Q: What does HSE give for C7H10AgN3O3 (P-1)?
A: The theoretical smallest direct gap is 3.80 eV and the bandgap calculated with spin–orbit coupling (SOC) is 3.70 eV.

Task: estimate the r²SCAN+rVV10 result for RbAgPu2S4 (Cmcm).
Answer: theoretical smallest direct gap 0.14 eV and bandgap calculated with spin–orbit coupling (SOC) 0.05 eV